At the r²SCAN level, SrPdGe3 (#107) shows a reflectance (λ = 450 nm) of 51 %, a reflectance (λ = 550 nm) of 47 %, a reflectance (λ = 633 nm) of 51 % and a reflectance (λ = 650 nm) of 51 %.
At the r²SCAN level, TiNb12In3 (#47) shows a reflectance (λ = 450 nm) of 56 %, a reflectance (λ = 550 nm) of 59 %, a reflectance (λ = 633 nm) of 60 % and a reflectance (λ = 650 nm) of 61 %.
At the r²SCAN level, SrPd2AsP (#107) shows a reflectance (λ = 450 nm) of 46 %, a reflectance (λ = 550 nm) of 47 %, a reflectance (λ = 633 nm) of 48 % and a reflectance (λ = 650 nm) of 46 %.
According to r²SCAN, MoNiGe (#62) has a reflectance (λ = 450 nm) of 50 %, a reflectance (λ = 550 nm) of 54 %, a reflectance (λ = 633 nm) of 56 % and a reflectance (λ = 650 nm) of 55 %.
At the r²SCAN level, Hf4RuIr3 (#139) shows a reflectance (λ = 450 nm) of 43 %, a reflectance (λ = 550 nm) of 46 %, a reflectance (λ = 633 nm) of 51 % and a reflectance (λ = 650 nm) of 52 %.
According to r²SCAN, TaFeNiIr (#47) has a reflectance (λ = 450 nm) of 62 %, a reflectance (λ = 550 nm) of 63 %, a reflectance (λ = 633 nm) of 60 % and a reflectance (λ = 650 nm) of 59 %.
According to r²SCAN, LaRu2Ga3 (Cmcm) has a reflectance (λ = 450 nm) of 43 %, a reflectance (λ = 550 nm) of 48 %, a reflectance (λ = 633 nm) of 56 % and a reflectance (λ = 650 nm) of 57 %.
At the r²SCAN level, HfPd6Sn (P4/mmm) shows a reflectance (λ = 450 nm) of 64 %, a reflectance (λ = 550 nm) of 59 %, a reflectance (λ = 633 nm) of 57 % and a reflectance (λ = 650 nm) of 57 %.
According to r²SCAN, CuAu7Al2 (I4/mmm) has a reflectance (λ = 450 nm) of 63 %, a reflectance (λ = 550 nm) of 78 %, a reflectance (λ = 633 nm) of 85 % and a reflectance (λ = 650 nm) of 87 %.
According to r²SCAN, Sr2AgZn3 (Fmmm) has a reflectance (λ = 450 nm) of 69 %, a reflectance (λ = 550 nm) of 67 %, a reflectance (λ = 633 nm) of 66 % and a reflectance (λ = 650 nm) of 67 %.
At the r2SCAN+rVV10 level, Sr6RhAu (C2/m) shows a reflectance (λ = 450 nm) of 49 %, a reflectance (λ = 550 nm) of 58 %, a reflectance (λ = 633 nm) of 61 % and a reflectance (λ = 650 nm) of 61 %.
According to r²SCAN, LaY2Al9 (#166) has a reflectance (λ = 450 nm) of 63 %, a reflectance (λ = 550 nm) of 62 %, a reflectance (λ = 633 nm) of 66 % and a reflectance (λ = 650 nm) of 66 %.
According to r²SCAN, Ca6Zn2N (Fm-3m) has a reflectance (λ = 450 nm) of 43 %, a reflectance (λ = 550 nm) of 45 %, a reflectance (λ = 633 nm) of 47 % and a reflectance (λ = 650 nm) of 47 %.
According to r²SCAN, Zr2Cu5Al (#55) has a reflectance (λ = 450 nm) of 49 %, a reflectance (λ = 550 nm) of 54 %, a reflectance (λ = 633 nm) of 59 % and a reflectance (λ = 650 nm) of 59 %.
According to r²SCAN, La2YMg3 (#123) has a reflectance (λ = 450 nm) of 58 %, a reflectance (λ = 550 nm) of 57 %, a reflectance (λ = 633 nm) of 63 % and a reflectance (λ = 650 nm) of 63 %.
At the r²SCAN level, ScZr2P3 (#62) shows a reflectance (λ = 450 nm) of 37 %, a reflectance (λ = 550 nm) of 35 %, a reflectance (λ = 633 nm) of 32 % and a reflectance (λ = 650 nm) of 32 %.
According to r²SCAN, SrZnIn4 (#63) has a reflectance (λ = 450 nm) of 72 %, a reflectance (λ = 550 nm) of 73 %, a reflectance (λ = 633 nm) of 75 % and a reflectance (λ = 650 nm) of 75 %.
At the r²SCAN level, MgAgAu4 (#12) shows a reflectance (λ = 450 nm) of 47 %, a reflectance (λ = 550 nm) of 78 %, a reflectance (λ = 633 nm) of 83 % and a reflectance (λ = 650 nm) of 84 %.
At the r²SCAN level, DyAl3 (#166) shows a reflectance (λ = 450 nm) of 63 %, a reflectance (λ = 550 nm) of 59 %, a reflectance (λ = 633 nm) of 58 % and a reflectance (λ = 650 nm) of 58 %.
At the r²SCAN level, Sc2Ir2Ga (#71) shows a reflectance (λ = 450 nm) of 44 %, a reflectance (λ = 550 nm) of 40 %, a reflectance (λ = 633 nm) of 47 % and a reflectance (λ = 650 nm) of 48 %.
At the r²SCAN level, La6CoNiAg2 (R-3) shows a reflectance (λ = 450 nm) of 47 %, a reflectance (λ = 550 nm) of 55 %, a reflectance (λ = 633 nm) of 59 % and a reflectance (λ = 650 nm) of 59 %.
At the r²SCAN level, SrLa4Pd4 (#87) shows a reflectance (λ = 450 nm) of 43 %, a reflectance (λ = 550 nm) of 42 %, a reflectance (λ = 633 nm) of 53 % and a reflectance (λ = 650 nm) of 56 %.
At the r²SCAN level, SrMgGe2 (#62) shows a reflectance (λ = 450 nm) of 50 %, a reflectance (λ = 550 nm) of 42 %, a reflectance (λ = 633 nm) of 42 % and a reflectance (λ = 650 nm) of 43 %.
According to r²SCAN, TiNb4Tc5 (P4/mmm) has a reflectance (λ = 450 nm) of 58 %, a reflectance (λ = 550 nm) of 61 %, a reflectance (λ = 633 nm) of 67 % and a reflectance (λ = 650 nm) of 67 %.
According to r²SCAN, Y3AuIn3Ge2 (#189) has a reflectance (λ = 450 nm) of 56 %, a reflectance (λ = 550 nm) of 54 %, a reflectance (λ = 633 nm) of 51 % and a reflectance (λ = 650 nm) of 51 %.
At the r²SCAN level, Mo shows a reflectance (λ = 450 nm) of 60 %, a reflectance (λ = 550 nm) of 59 %, a reflectance (λ = 633 nm) of 60 % and a reflectance (λ = 650 nm) of 59 %.
At the r²SCAN level, Pd6ZnAs (#123) shows a reflectance (λ = 450 nm) of 64 %, a reflectance (λ = 550 nm) of 65 %, a reflectance (λ = 633 nm) of 66 % and a reflectance (λ = 650 nm) of 66 %.
According to r²SCAN, YAuIn (#194) has a reflectance (λ = 450 nm) of 59 %, a reflectance (λ = 550 nm) of 62 %, a reflectance (λ = 633 nm) of 63 % and a reflectance (λ = 650 nm) of 62 %.
At the r²SCAN level, CaZr4S8 (#166) shows a reflectance (λ = 450 nm) of 36 %, a reflectance (λ = 550 nm) of 26 %, a reflectance (λ = 633 nm) of 18 % and a reflectance (λ = 650 nm) of 17 %.
At the r²SCAN level, Pd9InAl2 (P4/mmm) shows a reflectance (λ = 450 nm) of 61 %, a reflectance (λ = 550 nm) of 66 %, a reflectance (λ = 633 nm) of 63 % and a reflectance (λ = 650 nm) of 62 %.
According to r²SCAN, ZrNi4Rh (F-43m) has a reflectance (λ = 450 nm) of 55 %, a reflectance (λ = 550 nm) of 62 %, a reflectance (λ = 633 nm) of 59 % and a reflectance (λ = 650 nm) of 60 %.
At the r2SCAN+rVV10 level, Ca2PtAl (R3m) shows a reflectance (λ = 450 nm) of 53 %, a reflectance (λ = 550 nm) of 56 %, a reflectance (λ = 633 nm) of 63 % and a reflectance (λ = 650 nm) of 64 %.